Computed values

crystal; space group; theory; result
AgIr2Y3; #123; r²SCAN; "free-carrier plasma frequency 4.47 eV; rms band velocity at the Fermi level 5.76 ×10⁵ m/s; resistivity–mean free path product (ρλ) 15.5 ×10⁻¹⁶ Ω m²; lowest plasma frequency ω_p 4.43 eV; max. plasma freq. 4.55 eV; resistivity–mean free path product along the best axis 15.3 ×10⁻¹⁶ Ω m²"
RbCsGeI4; #107; r2SCAN+rVV10; CBM effective mass 0.19 m_e
K4Nb2O7; C2/m; r²SCAN; cell volume per atom 19.5 Å3/atom
FeAsSe; #31; r²SCAN; net magnetization 0.00 μB per atom
Ga6RhCoBa2; #166; r²SCAN; "Ba 5d contribution to N(E_F) in states per eV per Ba atom 0.34; Co 3d contribution to N(E_F) in states per eV per Co atom 1.06; Rh 4d contribution to N(E_F) in states per eV per Rh atom 0.49; Ga 4s contribution to N(E_F) in states per eV per Ga atom 0.032; Ga 4p contribution to N(E_F) in states per eV per Ga atom 0.33"
Zn4AgCa2Ge3; #115; r²SCAN; "nearest-neighbour bond length d(Zn–Ge) 2.43 Å; nearest-neighbour bond length d(Ag–Zn) 2.58 Å; nearest-neighbour bond length d(Ca–Ge) 3.18 Å"
Ba3O6P; #8; r²SCAN; "Pugh's ratio B/G 2.96; longitudinal acoustic velocity 3.89 km/s; shear-wave speed c_s 1.88 km/s; average sound velocity 2.11 km/s; characteristic Debye temperature Θ 235 K; amorphous limit of the lattice thermal conductivity 0.59 W/m·K"
CaAg2MgCl6; R3; r2SCAN shifted to the HSE06 gap; "long-wavelength refractive index 1.79; clamped-ion dielectric permittivity ε(∞) 3.21; optical constant n at 589 nm 1.82; optical anisotropy Δn in the long-wavelength limit 0.025; birefringence (λ = 589 nm) 0.027; Abbe number 40"
PdRhHfMg; #216; r²SCAN; "unscreened Drude plasma frequency ħω_p 5.61 eV; lowest volume plasmon energy E_p 13.41 eV; quasi-static Q_LSPR (−ε_1/ε_2) at 633 nm 0.40; solar absorptance at zero transmittance 39 %; visible transmittance T_vis at a film thickness of 10 nm 47 %; average imaginary part of the interband relative permittivity (800–2500 nm) 31"
RhNiRbS3; #11; r²SCAN; "number of 3p electrons per sulfur atom in filled states 4.7; centroid of the occupied S 3p PDOS (E_VBM = 0) -3.76 eV"
Pt3Ca3Si; #12; r²SCAN; "Si-site V_zz 2.20 ×10²¹ V/m²; η of the EFG at Si 0.10"
Zr3HfSb2As2; #156; r²SCAN; "nearest-neighbour bond length d(Hf–As) 2.66 Å; nearest-neighbour bond length d(Zr–As) 2.68 Å; nearest-neighbour bond length d(Hf–Sb) 2.93 Å; nearest-neighbour bond length d(Zr–Sb) 2.96 Å"